Computed values

DFT-r2SCAN gives an O atom (bonded to 3 In; 3.95 Å from the defect) at an O vacancy (charge 0; the missing O was bonded to 2 In and 1 Ga; nearest metals Ga at 1.9 Å, In at 1.9 Å, In at 2.4 Å, Zn at 3.3 Å and Zn at 3.4 Å) in amorphous InGaZnO4 of low density (4.75 g/cm³) (remark: such values missed their lab check; a learned potential made the glass; the structure isn't a minimum in HSE06) a quadrupole coupling C_Q of ¹⁷O of 5.37 MHz and a field-gradient asymmetry η of 0.32.